Crystal & Case & Theory & Remark & Transition-state energy relative to that on the clean surface, both referenced to the gas phase [eV] \\
\hline
Ru(acac)3* → Ru(CH3C(O)CHC(CH2)O)(acac)2* + H* step on ruthenium (10-15) bearing 5.9 adsorbed Al atoms per nm² & 1.69 nm² cell, acac: acetylacetonate & r²SCAN+rVV10//rev-vdW-DF2 & the same calculation in rev-vdW-DF2 missed its lab check on clean surfaces' barriers; it binds differently on the clean surface & 2.65 \\